With HSE06, we obtain for the (110) surface of SrTiF6 (Fm-3m, no. 225) (9.1-Å-thick slab) a calculated bandgap of 5.3 eV.

With rVV10, we obtain for a neutral In vacancy (site 3 of 8) in In8Te3Se4S (P3m1) (48-atom cell, from the pure elements) a formation energy E_f of 2.7 eV.

Calculations on RhCoAl2 (Fm-3m, no. 225) with SevenNet-l3i5 (machine-learned potential) yield an average volume per atom of 13 A^3/atom.

With PBEsol, we obtain for the (11-20) surface of In2O3 (R-3, no. 148) (8.3-Å-thick slab) an ionization potential (IP) of 6.7 eV. In experiments on In2O3 (Ia-3), the ionisation energy is 8.15 eV.